Si: silicon with 1 C and 1 Si added, in charge state +2, structure c7a0d7 was studied in r²SCAN, where its E_rel (start = 0) equals -0.76 eV.